Calculated properties

Task: estimate the rev-vdW-DF2 result for O adatom on Rh(211) precovered with 7.5 C atoms per nm² (A = 1.07 nm²) (remark: the surface itself rearranges; the search may have missed a lower arrangement of the layer; may include a further rebuilding of the surface).
Answer: Bader net charge Q_ads -0.78 e, work function shift upon adsorption 0.17 eV and highest unscaled harmonic adsorbate frequency ω_max 505 cm^-1

Q: What does rev-vdW-DF2 give for HI on iridium(111) with a Me-amd precoverage of 2.5 per nm² (1.61 nm² cell, Me-amd: N,N'-dimethylacetamidinate)?
A: The Bader net charge Q_ads is -0.07 e, the work function shift upon adsorption is 0.11 eV and the highest unscaled harmonic adsorbate frequency ω_max is 1833 cm^-1.